Relaxed structures from a DFT study of Se on P's site at the P core of the 90° Shockley partial in InP (F-43m)

They can include metastable forms and reference structures, such as a clean host or a free molecule. Learned potentials proposed many of the starting structures, and made any amorphous part.

The defect in the dipole's cell (In288P287Se, charge -1), relaxed in r2SCAN:
576
Lattice="20.4103 -20.5032 0.021 22.9027 20.5032 -0.0398 0 0 16.707" pbc="T T T"
P 11.413 -10.684 0.011
P 21.137 -7.267 0.008
P 28.302 -7.266 0.014
In 8.954 -6.369 0.007
In 23.547 -6.399 0.008
In 30.7 -6.433 0.031
P 30.769 -3.883 0.041
P 8.854 -3.814 0.008
P 23.684 -3.844 0.013
In 18.932 -2.994 0.003
In 26.089 -2.96 0.003
P 19.36 -0.46 -0.002
P 26.491 -0.424 0.004
In 8.185 0.406 0.03
P 36.873 2.941 -0.016
P 22.07 2.985 -0.001
P 29.326 2.957 0.01
In 17.378 3.892 0
In 24.49 3.857 0
P 31.872 6.324 0.019
P 17.444 6.434 0.004
P 24.6 6.416 -0.002
In 34.29 7.23 -0.024
In 19.834 7.277 -0.004
In 27.019 7.268 0.003
P 12.646 9.794 -0.018
P 19.845 9.828 -0.006
P 27.053 9.83 -0.011
In 15.043 10.621 0.022
In 22.239 10.692 -0.017
In 29.475 10.68 -0.006
P 29.443 13.244 -0.027
In 17.396 14.022 -0.019
P 3.538 -0.44 0.056
In 31.807 3.728 0.084
P 15.012 13.168 0.066
In 14.544 0.59 0.2
In 33.161 -3.111 0.255
P 33.888 -0.643 0.864
In 12.054 0.594 1.465
P 35.967 -0.637 1.72
P 12.754 -3.722 1.927
In 12.674 -6.301 2.025
P 29.958 -0.477 2.043
In 40.891 0.453 2.03
P 11.422 3.037 2.015
In 6.753 3.896 2.029
In 13.785 3.938 2.05
In 9.063 7.281 2.032
P 20.854 16.635 2.039
In 23.237 17.508 2.036
P 22.874 20.055 2.039
P 17.628 -17.506 2.071
In 20.036 -16.646 2.083
P 19.914 -14.092 2.086
P 27.081 -14.06 2.067
In 15.022 -13.272 2.088
In 22.32 -13.239 2.089
P 15.034 -10.691 2.087
P 22.287 -10.684 2.089
P 29.448 -10.682 2.081
In 31.86 -9.905 2.091
In 10.214 -9.769 2.103
In 17.462 -9.829 2.092
In 24.687 -9.818 2.093
P 31.847 -7.371 2.097
P 17.516 -7.263 2.1
P 24.722 -7.265 2.095
P 10.233 -7.181 2.094
In 19.943 -6.409 2.098
In 27.122 -6.413 2.096
P 20.092 -3.85 2.109
P 27.22 -3.859 2.093
P 5.227 -3.815 2.094
In 36.513 -3.142 2.071
In 22.516 -2.972 2.098
In 29.617 -3.021 2.113
In 7.65 -2.914 2.134
In 15.282 -2.933 2.062
P 15.903 -0.446 2.121
P 22.884 -0.428 2.103
In 4.787 0.431 2.123
In 18.277 0.416 2.115
In 25.305 0.458 2.069
P 4.389 2.977 2.064
P 18.507 2.972 2.088
P 25.684 3.001 2.096
In 35.524 3.718 2.058
In 20.899 3.847 2.093
In 28.14 3.838 2.101
P 35.498 6.316 2.056
P 21.006 6.405 2.087
P 28.231 6.406 2.094
P 13.839 6.472 2.082
In 30.672 7.228 2.109
In 16.247 7.252 2.091
In 23.406 7.277 2.086
P 16.25 9.796 2.102
P 23.439 9.838 2.076
P 30.706 9.814 2.082
In 18.64 10.653 2.085
In 25.848 10.7 2.075
P 18.595 13.204 2.075
P 25.815 13.262 2.06
In 20.978 14.08 2.062
In 28.232 14.128 2.064
In 34.229 -6.553 2.201
P 7.24 -0.376 2.249
P 33.014 2.865 2.215
P 34.173 -4.019 2.367
In 32.286 0.399 2.588
P 12.32 -0.42 3.857
In 37.113 0.43 3.924
P 39.592 -0.437 4.026
P 13.861 -7.186 4.148
In 11.648 -2.886 4.087
In 1.153 0.436 4.146
In 28.813 0.422 4.101
P 14.92 2.969 4.125
P 36.852 2.971 4.115
P 7.871 3.104 4.141
In 39.29 3.839 4.11
In 10.263 3.937 4.114
P 10.254 6.479 4.123
In 34.302 7.236 4.149
P 29.511 13.317 4.147
In 24.582 14.092 4.148
P 24.449 16.647 4.13
In 19.65 17.524 4.108
P 21.23 -17.518 4.171
In 23.629 -16.659 4.178
P 16.276 -14.104 4.168
P 23.507 -14.106 4.177
In 18.697 -13.247 4.173
In 25.901 -13.25 4.174
P 11.419 -10.679 4.185
P 18.678 -10.688 4.175
P 25.854 -10.699 4.179
In 28.251 -9.872 4.174
In 13.833 -9.77 4.166
In 21.092 -9.832 4.178
P 21.142 -7.274 4.181
P 28.248 -7.332 4.184
In 30.661 -6.597 4.19
In 16.312 -6.369 4.185
In 23.547 -6.402 4.181
In 9.033 -6.237 4.186
P 30.631 -4.076 4.177
P 37.719 -3.912 4.164
P 16.429 -3.806 4.197
P 23.684 -3.847 4.184
P 9.069 -3.631 4.194
In 3.948 -2.991 4.175
In 18.897 -2.972 4.193
In 26.088 -2.981 4.179
P 3.552 -0.448 4.17
P 26.42 -0.433 4.177
In 14.717 0.396 4.199
In 21.754 0.438 4.218
P 22.075 2.988 4.185
P 29.342 2.95 4.203
In 17.313 3.817 4.168
In 24.49 3.867 4.18
P 31.874 6.348 4.222
P 17.412 6.374 4.176
P 24.609 6.429 4.176
In 19.806 7.24 4.175
In 12.653 7.282 4.172
In 27.028 7.293 4.174
P 12.643 9.82 4.178
P 19.833 9.797 4.169
P 27.078 9.861 4.163
In 15.055 10.597 4.198
In 22.227 10.672 4.165
In 29.502 10.735 4.159
P 15.04 13.132 4.234
P 22.183 13.229 4.15
In 17.402 14.037 4.165
P 19.335 -0.439 4.257
In 31.839 3.764 4.298
In 32.924 -3.138 4.436
In 8.36 0.587 4.38
P 32.24 -0.649 5.073
In 10.844 0.586 5.654
P 30.195 -0.625 5.994
P 36.18 -0.506 6.051
In 40.83 0.432 6.126
P 17.602 -17.518 6.243
P 15.055 -10.656 6.25
In 29.589 -3.117 6.25
In 36.522 -3.055 6.23
P 11.428 3.036 6.179
In 35.64 3.845 6.246
In 13.818 3.854 6.229
P 13.832 6.41 6.245
P 35.558 6.406 6.235
In 9.065 7.277 6.225
P 18.604 13.191 6.243
P 25.805 13.245 6.238
In 20.979 14.091 6.232
In 28.221 14.104 6.232
P 20.847 16.65 6.2
In 23.232 17.523 6.212
P 22.861 20.073 6.181
In 20.019 -16.661 6.257
P 19.903 -14.103 6.264
P 27.08 -14.066 6.277
In 15.073 -13.223 6.258
In 22.311 -13.25 6.267
P 22.279 -10.691 6.269
P 29.449 -10.68 6.267
In 31.855 -9.881 6.292
In 10.218 -9.765 6.271
In 17.482 -9.815 6.262
In 24.678 -9.826 6.264
P 17.534 -7.256 6.259
P 24.711 -7.273 6.272
P 31.847 -7.342 6.302
P 10.233 -7.179 6.272
In 34.245 -6.554 6.33
In 19.959 -6.405 6.269
In 27.115 -6.443 6.275
In 12.674 -6.301 6.262
P 20.11 -3.851 6.269
P 27.194 -3.89 6.278
P 5.206 -3.846 6.256
P 12.743 -3.717 6.27
In 22.534 -2.977 6.278
In 7.617 -2.922 6.261
In 15.251 -2.916 6.309
P 6.994 -0.435 6.315
P 22.941 -0.437 6.289
In 4.627 0.425 6.296
In 18.114 0.427 6.335
In 25.344 0.464 6.288
P 4.379 2.983 6.255
P 18.48 2.972 6.268
P 25.682 3.009 6.274
In 20.885 3.838 6.269
In 6.754 3.888 6.258
In 28.122 3.859 6.26
P 20.998 6.399 6.267
P 28.228 6.422 6.266
In 16.234 7.223 6.265
In 23.401 7.268 6.264
In 30.657 7.276 6.28
P 16.253 9.768 6.277
P 23.434 9.829 6.256
P 30.7 9.848 6.255
In 18.639 10.64 6.256
In 25.845 10.685 6.253
P 34.212 -4.014 6.408
P 15.653 -0.378 6.429
P 33.223 2.938 6.379
In 33.893 0.455 6.668
P 10.573 -0.437 8.031
In 37.376 0.394 8.113
In 25.893 -13.198 8.349
In 13.846 -9.8 8.347
P 13.899 -7.23 8.326
P 37.714 -3.939 8.305
In 11.272 -2.905 8.26
P 39.763 -0.456 8.256
P 26.635 -0.43 8.294
In 29.11 0.438 8.256
P 36.882 2.929 8.308
P 7.929 2.982 8.324
P 29.389 2.983 8.32
P 14.998 3.104 8.342
In 39.291 3.849 8.306
In 10.29 3.893 8.279
P 10.25 6.441 8.307
In 12.651 7.25 8.333
In 34.31 7.253 8.329
P 27.054 9.826 8.346
In 22.237 10.695 8.342
P 29.443 13.246 8.331
P 22.185 13.253 8.329
In 17.402 14.017 8.325
In 24.588 14.108 8.325
P 24.457 16.663 8.306
In 19.653 17.491 8.294
P 21.213 -17.521 8.35
In 23.611 -16.657 8.358
P 16.281 -14.093 8.35
P 23.509 -14.098 8.357
In 18.701 -13.239 8.355
P 11.42 -10.666 8.365
P 18.679 -10.677 8.356
P 25.873 -10.65 8.354
In 21.094 -9.822 8.359
In 28.277 -9.813 8.352
P 21.145 -7.262 8.363
P 28.306 -7.26 8.365
In 8.954 -6.368 8.364
In 16.341 -6.396 8.354
In 23.555 -6.395 8.365
In 30.709 -6.432 8.383
P 30.784 -3.867 8.369
P 8.854 -3.813 8.365
P 16.493 -3.843 8.353
P 23.706 -3.835 8.369
In 3.966 -2.978 8.352
In 18.941 -2.987 8.367
In 26.119 -2.962 8.372
P 19.376 -0.454 8.365
P 3.532 -0.44 8.416
In 1.106 0.427 8.35
In 8.184 0.406 8.388
In 21.787 0.436 8.372
P 22.073 2.987 8.361
In 31.862 3.81 8.401
In 17.375 3.896 8.359
In 24.491 3.86 8.365
P 17.441 6.438 8.361
P 24.601 6.418 8.357
P 31.88 6.382 8.36
In 19.83 7.282 8.354
In 27.022 7.263 8.362
P 12.642 9.793 8.351
P 19.842 9.833 8.353
In 15.052 10.585 8.362
In 29.474 10.683 8.352
P 15.032 13.123 8.383
In 33.201 -3.129 8.552
In 14.54 0.592 8.558
P 33.992 -0.663 9.021
In 12.051 0.594 9.821
P 36.009 -0.638 10.009
P 12.755 -3.721 10.282
P 17.615 -17.511 10.43
In 20.026 -16.65 10.441
P 19.911 -14.095 10.442
P 27.08 -14.057 10.423
In 15.03 -13.269 10.441
In 22.318 -13.238 10.444
P 15.04 -10.689 10.44
P 22.292 -10.681 10.444
P 29.443 -10.675 10.438
In 17.468 -9.825 10.447
In 24.692 -9.81 10.448
In 12.675 -6.3 10.381
In 36.536 -3.142 10.404
In 15.283 -2.931 10.417
P 30.028 -0.454 10.445
P 22.991 -0.426 10.448
In 25.458 0.434 10.428
In 40.835 0.442 10.387
P 4.389 2.978 10.421
P 11.42 3.038 10.37
P 18.507 2.978 10.445
P 25.715 2.99 10.438
In 35.545 3.714 10.393
In 6.752 3.899 10.385
In 13.783 3.939 10.406
P 35.51 6.314 10.403
P 21.005 6.411 10.443
P 28.247 6.381 10.439
P 13.838 6.473 10.44
In 9.062 7.286 10.388
In 23.406 7.28 10.444
P 23.438 9.84 10.432
P 30.708 9.816 10.438
In 18.634 10.662 10.441
In 25.848 10.699 10.431
P 18.584 13.215 10.435
P 25.813 13.261 10.417
In 20.969 14.088 10.418
In 28.23 14.127 10.422
P 20.837 16.643 10.396
In 23.223 17.513 10.392
P 22.835 20.058 10.392
In 31.848 -9.884 10.454
In 10.217 -9.769 10.462
P 17.526 -7.258 10.455
P 24.735 -7.256 10.45
P 31.834 -7.345 10.47
P 10.234 -7.181 10.45
In 34.251 -6.628 10.51
In 19.955 -6.403 10.455
In 27.135 -6.396 10.452
P 5.224 -3.816 10.452
P 20.118 -3.843 10.464
P 27.261 -3.84 10.459
In 22.55 -2.964 10.462
In 29.669 -3.005 10.467
In 7.647 -2.914 10.49
P 15.904 -0.444 10.475
In 4.782 0.432 10.48
In 18.277 0.421 10.472
P 33.023 2.93 10.523
In 28.172 3.805 10.453
In 20.899 3.853 10.451
In 30.678 7.231 10.473
In 16.245 7.256 10.451
P 16.246 9.8 10.464
P 34.231 -4.114 10.611
P 7.236 -0.376 10.605
In 32.379 0.455 10.613
P 12.318 -0.421 12.211
In 37.006 0.38 12.34
In 11.646 -2.887 12.441
P 39.537 -0.438 12.395
P 21.226 -17.517 12.526
In 23.626 -16.655 12.533
P 16.267 -14.12 12.524
P 23.51 -14.1 12.532
In 18.688 -13.255 12.528
In 25.905 -13.236 12.528
P 11.423 -10.691 12.539
P 18.679 -10.692 12.53
P 25.866 -10.682 12.534
In 13.834 -9.774 12.52
In 21.094 -9.83 12.533
In 28.262 -9.838 12.532
P 21.155 -7.271 12.536
P 28.269 -7.293 12.544
P 13.864 -7.189 12.502
In 16.314 -6.369 12.537
In 23.563 -6.392 12.54
In 9.033 -6.24 12.54
P 37.692 -3.893 12.535
P 16.435 -3.806 12.547
P 23.726 -3.838 12.542
P 9.068 -3.633 12.547
In 3.938 -2.989 12.529
In 18.904 -2.97 12.54
P 3.535 -0.446 12.522
In 1.129 0.434 12.497
In 21.791 0.433 12.542
P 36.82 2.94 12.474
P 14.921 2.97 12.478
P 22.089 2.986 12.529
P 7.872 3.106 12.495
In 17.311 3.824 12.523
In 39.26 3.817 12.47
In 10.262 3.941 12.468
In 24.511 3.854 12.528
P 17.41 6.383 12.536
P 24.618 6.418 12.522
P 10.255 6.483 12.476
In 19.803 7.247 12.53
In 34.31 7.221 12.504
In 12.652 7.291 12.526
In 27.038 7.277 12.52
P 12.641 9.83 12.53
P 19.828 9.804 12.524
P 27.082 9.848 12.512
In 22.223 10.677 12.52
In 29.505 10.727 12.518
P 22.175 13.235 12.506
P 29.512 13.311 12.502
In 17.385 14.054 12.524
In 24.576 14.094 12.501
P 24.438 16.649 12.484
In 19.629 17.533 12.469
In 30.666 -6.488 12.559
P 30.661 -3.949 12.591
In 26.141 -2.96 12.566
P 19.36 -0.438 12.596
P 26.574 -0.428 12.551
In 14.714 0.397 12.551
P 29.356 2.948 12.568
In 31.828 3.745 12.646
P 31.885 6.334 12.576
In 15.053 10.608 12.562
P 15.026 13.145 12.6
In 33.05 -3.248 12.676
Se 33.454 -0.671 12.677
In 29.045 0.381 12.691
In 8.361 0.588 12.733
In 10.845 0.588 14.007
In 40.8 0.424 14.485
P 11.429 3.037 14.531
P 22.842 20.074 14.537
P 17.59 -17.523 14.6
In 20.009 -16.664 14.61
P 19.902 -14.104 14.618
P 27.083 -14.061 14.629
In 15.053 -13.245 14.611
In 22.311 -13.246 14.62
P 15.047 -10.673 14.603
P 22.287 -10.686 14.623
P 29.452 -10.671 14.619
In 31.854 -9.858 14.639
In 10.218 -9.775 14.624
In 17.474 -9.824 14.614
In 24.687 -9.81 14.618
P 17.531 -7.264 14.61
P 24.734 -7.255 14.63
P 10.233 -7.186 14.624
In 19.956 -6.409 14.619
In 27.137 -6.392 14.637
In 12.673 -6.305 14.613
P 20.11 -3.855 14.615
P 5.205 -3.847 14.605
P 12.743 -3.721 14.621
In 22.536 -2.979 14.62
In 36.517 -3.015 14.622
In 7.615 -2.922 14.612
P 36.186 -0.475 14.574
P 22.946 -0.441 14.624
In 4.626 0.426 14.642
In 25.36 0.446 14.611
P 4.381 2.985 14.605
P 18.484 2.97 14.615
P 25.692 2.998 14.623
In 20.891 3.834 14.611
In 35.599 3.788 14.611
In 6.755 3.892 14.609
In 13.82 3.856 14.58
In 28.135 3.858 14.634
P 13.834 6.412 14.595
P 21.002 6.396 14.614
P 28.229 6.42 14.62
P 35.54 6.364 14.596
In 16.231 7.238 14.625
In 9.067 7.285 14.577
In 23.406 7.264 14.609
In 30.666 7.251 14.643
P 16.246 9.785 14.645
P 23.435 9.825 14.603
P 30.704 9.829 14.611
In 18.635 10.649 14.611
In 25.846 10.681 14.599
P 18.591 13.2 14.599
P 25.805 13.242 14.585
In 20.969 14.096 14.588
In 28.22 14.103 14.583
P 20.831 16.654 14.56
In 23.219 17.525 14.567
P 31.845 -7.318 14.651
In 34.24 -6.518 14.706
P 27.276 -3.843 14.654
In 15.25 -2.917 14.657
In 29.65 -2.882 14.682
P 30.365 -0.457 14.695
P 6.993 -0.434 14.664
In 18.119 0.425 14.669
P 33.166 2.88 14.743
P 34.201 -3.975 14.798
P 15.656 -0.38 14.775
In 33.746 0.391 15.095
P 10.574 -0.437 16.382
In 11.273 -2.906 16.611
P 39.777 -0.455 16.647
In 28.944 0.398 16.578
In 37.399 0.416 16.567
In 10.291 3.895 16.63
P 21.215 -17.521 16.698
In 23.612 -16.657 16.708
P 16.277 -14.091 16.705
P 23.51 -14.098 16.708
In 18.698 -13.239 16.707
In 25.893 -13.199 16.701
P 18.675 -10.679 16.709
P 25.872 -10.651 16.708
In 13.838 -9.811 16.698
In 21.091 -9.825 16.71
In 28.276 -9.815 16.705
P 13.894 -7.239 16.677
In 16.335 -6.403 16.703
P 37.703 -3.937 16.685
P 16.485 -3.849 16.702
In 3.968 -2.978 16.701
In 1.114 0.427 16.693
In 21.765 0.436 16.694
P 7.931 2.982 16.674
P 15 3.103 16.692
In 39.284 3.855 16.663
P 10.253 6.443 16.657
In 12.655 7.252 16.68
P 22.186 13.249 16.676
In 24.59 14.105 16.673
P 24.46 16.661 16.651
In 19.644 17.491 16.664
